Computed values

According to derived from HSE06+D3, and from the study of self-trapping (r2SCAN+rVV10, with the carrier's self-interaction removed), with any spin-orbit correction, orthorhombic gold(II) sulfate (AuSO4) [Pbca] has a calculated separation of the self-trapped hole level from the CBM (any SOC correction included in the gap) of 2.52 eV.
According to r2SCAN+rVV10, tetragonal LaNd3Ag4Cl16 [P-4] has a mean atomic volume of 25.6 A^3/atom.
At the DFT-r2SCAN level, orthorhombic Cs2CuBi [Cmcm] shows a ΔE_f of -0.32 eV/atom.
At the DFT-r2SCAN level, orthorhombic CaGdTl2 [Amm2] shows a calculated energy gap of 0.00 eV.
At the DFT-r2SCAN level, Ti2AgC [P63/mmc] (remark: the magnetic order is undecided) shows a maximum atomic magnetic moment μ_max of 0.11 μB, a magnetization of 0.11 T and a magnitude of the spin polarization at the Fermi level of 32 %.
At the DFT-r2SCAN level, a neutral O vacancy in La2Ir2O7 [Fd-3m] shows a vacancy-induced change in total magnetic moment of 3.05 μB.
According to DFT-HSE06, rhombohedral YAuO2 [R-3m] has a min[E_CB2(k) − E_CB1(k)] for k near the CBM (HSE06, up to 5 eV) of 2.11 eV.
At the DFT-r2SCAN level, tetragonal W8O25 [P-4] (remark: the magnetic order is undecided) shows a total magnetic moment per atom of 0.03 Bohr magnetons per atom.
At the the study of a defect (r2SCAN, against HSE06's band edges) level, an interstitial Na atom in tetragonal MgAl2SiN4 [I-42m] shows an E_form (mid-gap Fermi level, growth conditions favoring the defect) of 4.47 eV and an E_f(Na_i) at E_F = E_VBM + E_g/2 with μ_Na at its elemental value of 4.47 eV.
At the DFT-r2SCAN level, hexagonal gallium sesquioxide (Ga2O3) [P63/mmc] shows a total magnetic moment per atom of 0.00 Bohr magnetons per atom.
According to DFT-r2SCAN, monoclinic Ag3TaO4 [C2/c] has a ΔE_f of -1.41 eV/atom.
At the DFT-r2SCAN level, a (001) slab of monoclinic Cs5Ge3 [C2] shows a surface energy γ of 0.08 J/m^2.
According to DFT-r2SCAN, hexagonal B2O2S [P63/mcm] has a total magnetic moment per atom of 0.00 Bohr magnetons per atom.
According to DFT-r2SCAN, tetragonal NbCoNi14Cu14H16 [P4] has a mean atomic volume of 8.1 A^3/atom.
According to DFT-r2SCAN, Ca2Al2Ge2Te [P3m1] has a shear modulus of elasticity of 36 GPa and an elastic modulus (E) of 90 GPa.
At the DFT-r2SCAN level, monoclinic CuScTi2S6 [Cm] shows a shear modulus of elasticity of 31 GPa and an elastic modulus (E) of 78 GPa.
According to rev-vdW-DF2, Pb6Zr5Se16 [C2/m] has a ΔE_f of -0.98 eV/atom.
According to DFT-r2SCAN, trigonal Sc6Hf2N7 [P3m1] has a crystal density of 6.55 g/cm³, a decomposition energy ΔE_d (compound minus competing phases) of 44 meV atom⁻¹, an atomisation energy per atom of 6.70 eV/atom and a D(E_F) of 0.21 per eV per atom.
At the DFT-r2SCAN level, β-monocalcium silicate [P-1] shows a total magnetic moment per atom of 0.00 Bohr magnetons per atom.
Experimentally, Al2Te3 (phase not stated) has a formation enthalpy of -78 kcal/mol, or -0.676 eV/atom (298 K, combustion microbomb calorimetry). At the DFT-r2SCAN level, orthorhombic dialuminum tritelluride (Al2Te3) [Cmc21] shows a ΔE_f of -0.54 eV/atom.
At the DD-RSH-CAM level, CaLa4Si3O13 [P-3] shows a bandgap calculated with the DD-RSH-CAM functional of 7.97 eV.
According to DFT-r2SCAN, monoclinic AcZrO2N [Pc] has a shear modulus of elasticity of 90 GPa and an elastic modulus (E) of 231 GPa.
According to DFT-r2SCAN, a (10-11) slab of rhombohedral Co7AlO12 [R-3] (non-spin-polarized) has a valence band maximum below the vacuum level of 5.62 eV.
At the r2SCAN+U level, hexagonal strontium nickelate shows a crystal density of 5.44 g/cm³.